First-principles data

Na4HgSe3 in Cc; r2SCAN+rVV10; magnetic moment 0.00 μB per atom